adlayer of HfCp on Si-terminated HfSi(210) (axes b < c < a), surface cell area 2.14 nm²
functional: RPBE//rev-vdW-DF2
remark: not checked against measurements
mean formation energy per adsorbate (0.5 per nm², against Hf(s), CH4(g) and H2(g)): 5.69 eV
mean formation energy per adsorbate (3.3 per nm², against Hf(s), CH4(g) and H2(g)): 5.84 eV
mean formation energy per adsorbate (3.7 per nm², against Hf(s), CH4(g) and H2(g)): 5.87 eV
mean formation energy per adsorbate (4.2 per nm², against Hf(s), CH4(g) and H2(g)): 6.17 eV
mean formation energy per adsorbate (4.7 per nm², against Hf(s), CH4(g) and H2(g)): 6.37 eV

θ-phase CuAl2(101) slab with Al/Cu-terminated face carrying an adlayer of F atoms, surface cell area 1.41 nm²
functional: rev-vdW-DF2
remark: not checked against measurements; the surface itself rearranges
mean formation energy per adsorbate (6.4 per nm², against F2(g)): -4.25 eV

layer of adsorbed OH on aluminum-terminated NiAl (100), surface cell area 1.0 nm²
functional: optB88-vdW//rev-vdW-DF2
remark: not checked against measurements
mean formation energy per adsorbate (1.0 per nm², against H2O(g) and H2(g)): -1.99 eV
mean formation energy per adsorbate (4.0 per nm², against H2O(g) and H2(g)): -2.01 eV
mean formation energy per adsorbate (6.0 per nm², against H2O(g) and H2(g)): -1.99 eV
mean formation energy per adsorbate (8.0 per nm², against H2O(g) and H2(g)): -1.92 eV
mean formation energy per adsorbate (10.0 per nm², against H2O(g) and H2(g)): -1.89 eV
mean formation energy per adsorbate (12.1 per nm², against H2O(g) and H2(g)): -1.89 eV

CH3C* on Rh(100), surface cell area 1.16 nm²
functional: rev-vdW-DF2
remark: the surface itself rearranges; a forced packing, past saturation
mean formation energy per adsorbate (13.8 per nm², against CH4(g) and H2(g)): 2.86 eV

Al(CH3) adlayer on the Al/Ru-terminated RuAl(110) surface, surface cell area 1.01 nm²
functional: r2SCAN+rVV10//rev-vdW-DF2
remark: not checked against measurements; the slab's lower magnetic state isn't used
mean formation energy per adsorbate (1.0 per nm², against Al(s), CH4(g) and H2(g)): -1.01 eV
mean formation energy per adsorbate (6.9 per nm², against Al(s), CH4(g) and H2(g)): -1.37 eV
mean formation energy per adsorbate (7.9 per nm², against Al(s), CH4(g) and H2(g)): -1.39 eV
mean formation energy per adsorbate (8.9 per nm², against Al(s), CH4(g) and H2(g)): -1.15 eV
mean formation energy per adsorbate (9.9 per nm², against Al(s), CH4(g) and H2(g)): -0.98 eV

an adlayer of CHC on Al/Cu-terminated η2-CuAl(001) (axes b < c < a), 1.23 nm² cell
functional: r2SCAN+rVV10//rev-vdW-DF2
remark: not checked against measurements
mean formation energy per adsorbate (0.8 per nm², against CH4(g) and H2(g)): 3.97 eV

layer of adsorbed Al(CH3) on aluminum-terminated Ni2Al3 (10-11), surface cell area 1.21 nm²
functional: r2SCAN+rVV10//rev-vdW-DF2
remark: not checked against measurements
mean formation energy per adsorbate (10.8 per nm², against Al(s), CH4(g) and H2(g)): 0.45 eV

an adlayer of CH3C on Ir(100), 1.19 nm² cell
functional: RPBE//rev-vdW-DF2
remark: at best metastable in rev-vdW-DF2; a forced packing, past saturation
mean formation energy per adsorbate (11.8 per nm², against CH4(g) and H2(g)): 2.94 eV